DFT results

Task: estimate the DFT (PBEsol) result for the (11-20) facet of manganese antimonide in P6_3/mmc (t_film = 6.0 Å).
Answer: density of states within about 0.4 eV of the Fermi energy 0.734 states/eV per atom, spin polarization near EF -3.47 % and maximum local spin moment 3.433 μ_B

Q: What does r²SCAN+D3(BJ) give for Al substituting for Mo in TiMoSe4 in P-6m2 (1 in 4)?
A: The density of states within about 0.4 eV of the Fermi energy is 0.510 states/eV per atom.